r²SCAN gives Cl occupying the oxygen site in a-InGaZnO4 cooled from the melt at 3 K/ps (on the oxygen site formerly bound to gallium at 1.85 Å, zinc at 1.96 Å and indium at 2.16 and 2.38 Å) (remark: a learned potential made the glass; not checked against measurements; one site in one model) a trap depth E_c − E_t (+1/−1) of -0.91 eV.